Computed values

HSE06 ΔSCF on r²SCAN+rVV10 geometries run on uncovered (111) face of Y2O3 in its bixbyite form, surface Y atom (bonded to 5 O, and to O of the adsorbate; 0.8 Å below the adsorbate-free surface's top heavy atom; one of 2 alike) beside reacted EtOH (split into C2H5O (on Y) and H (on O)), adsorbed at an areal density of 0.52/nm² (remark: its lab check passed, but had no case like this; its calibration, in a metal, may not carry over; other products may be lower; less sure for a transition metal in a compound) finished: E_B(Y 3d5/2) (adsorbate-free surface E_vac = 0, calibrated to one experimental line) = 161.18 eV